HSE06-D3(BJ)//r2SCAN+rVV10 with a CCSD(T) cluster correction run on (101) surface of α-cristobalite SiO2 with a single-silanol density of 4.9 nm⁻², etch step (*O)3SiBr + HF(g) + H2O(g) → (*O)2SiBrF + *OH + H2O(g) (HF breaking the Si-O back bond, with H2O as the proton's relay), 1.63 nm² slab model (remark: not checked against measurements) finished: ΔE_ads of the co-adsorbed reactant pair (negative if favorable) = -1.19 eV, reaction energy ΔE_r (free reactants → free products) = 0.74 eV, energy of reaction from infinitely separated reactants to surface-bound products prior to desorption = 0.06 eV